r2SCAN gives Mg2Cd2S3Se (R3m) an average electron effective mass of 0.20 m_0.
mBJ predicts that SrHOCl (P6_3mc, #186) (+2.25% (11-20) biaxial strain) has an average electron effective mass of 0.51 m_0.
HSE06 gives Ag5Te2Cl (C2/m) an average electron effective mass of 0.40 m_0.
optB88-vdW predicts that CoAlCl6 (C2/m) (remark: doubtful) has an average electron effective mass of 5.66 m_0.
PBEsol gives KMg4Sb3 (R-3m, #166) an average electron effective mass of 0.29 m_0.
Experiment gives unstrained WO3 (P21/c) an electron mass of 0.9 m_e (298 K, approximate value). PBEsol predicts that h-WO3 (P6/mmm, #191) (-1% (11-20) biaxial strain) has an average electron effective mass of 0.24 m_0.
WC gives Ag3TlTiS4 (P-43m, #215) an average electron effective mass of 1.05 m_0.
vdW-DF-cx gives Mg2HgZnS4 (I-42m, #121) an average electron effective mass of 0.19 m_0.
mBJ predicts that HfSi2O6 (C222) (at 5 GPa) (remark: doubtful) has an average electron effective mass of 5.11 m_0.
HSE06+D3(BJ) predicts that C4H8Cl2N8Zn (P2_1/c, #14) (external pressure of 6 GPa) has an average electron effective mass of 1.85 m_0.
LDA predicts that InAl3STe5 (Cm, #8) has an average electron effective mass of 0.29 m_0.
HSE06 gives H4SnNCl3 (R3, #146) (lattice fixed to that of H4SnNBr3) an average electron effective mass of 1.43 m_0.